First-principles data

| Compound | Space group | Case | Theory | Remark | Result |
|---|---|---|---|---|---|
| m-HfO2 | - | pair made of Sc on the Hf site and interstitial F (Sc_Hf–F_i) | DFT-HSE06 | Sc_Hf–F_i(0) can rearrange into a lower defect; the host may rearrange around Sc_Hf–F_i(0); Sc_Hf–F_i can rearrange into a lower defect | net spin moment (charge 0) 0 μB |
| wurtzite GaN | P63mc | Li on Ga's site next to Zn on Ga's site | DFT-HSE06 | the host may rearrange around Li_Ga–Zn_Ga(0) | net spin moment (charge 0) 1 μB |
| 4H-SiC | P63mc | Ga on Si's site next to a vacancy of Si | DFT-HSE06 | Ga_Si–v_Si can rearrange into a lower defect; another spin is within 0.1 eV | net spin moment (charge -3) 2 μB |
| α-Al2O3 | R-3c | C on Al's site next to Ti on Al's site | DFT-HSE06 | - | net spin moment (charge +2) 0 μB |
| hexagonal La2O3 | - | lanthanum–oxygen divacancy (VLa–VO) | DFT-HSE06 | - | net spin moment (charge -1) 0 μB; net spin moment (charge -2) 1 μB; net spin moment (charge -3) 0 μB |
| diamond cubic Si | - | pair made of a C substitutional and interstitial Cl (C_Si–Cl_i) | DFT-HSE06 | the host may rearrange around C_Si–Cl_i(0) | net spin moment (charge 0) 1 μB |
| wurtzite ZnO | P6_3mc, No. 186 | pair made of Si on the Zn site and an O vacancy defect (SiZn–VO) | DFT-HSE06 | Si_Zn–v_O(+4) may not be converged | net spin moment (charge +4) 0 μB |
| diamond-cubic Ge | Fd-3m | Al on Ge's site next to S on Ge's site | DFT-HSE06 | - | net spin moment (charge +1) 0 μB; net spin moment (charge 0) 1 μB; net spin moment (charge -1) 0 μB |
| monoclinic Ga2O3 | - | pair made of F on the O site and Hf on the Ga site (FO–HfGa) | DFT-HSE06 | - | net spin moment (charge +2) 0 μB |
| ordered Hf0.5Zr0.5O2 | Pc, No. 7 | pair made of Sr on the Hf site and Ta on the Hf site (SrHf–TaHf), chemically ordered alloy | DFT-HSE06 | some electrons of Sr_Hf–Ta_Hf(-5) may be the host's own; Sr_Hf–Ta_Hf(-5) may not be converged | net spin moment (charge -5) 0 μB |
| zinc-blende GaAs | F-43m, No. 216 | pair made of a Ga antisite on the As site and an As vacancy defect (GaAs–VAs) | DFT-HSE06 | Ga_As–v_As(-3) can rearrange into a lower defect; Ga_As–v_As can rearrange into a lower defect | net spin moment (charge -3) 0 μB |
| α-quartz SiO2 | P3_221, No. 154 | pair made of As on the Si site and Zr on the Si site (AsSi–ZrSi) | DFT-HSE06 | - | net spin moment (charge +1) 0 μB |
| zinc-blende Si0.5Ge0.5 | - | pair made of Ga on the Si site and Sn on the Ge site (GaSi–SnGe), chemically ordered alloy | DFT-HSE06 | - | net spin moment (charge -1) 0 μB |
| InGaZnO4 | P2/m, No. 10 | pair made of N on the O site and a Zn vacancy defect (NO–VZn), chemically ordered alloy | DFT-HSE06 | the host may rearrange around N_O–v_Zn(+5); N_O–v_Zn(+5) may not be converged; N_O–v_Zn can rearrange into a lower defect | net spin moment (charge +5) 0 μB |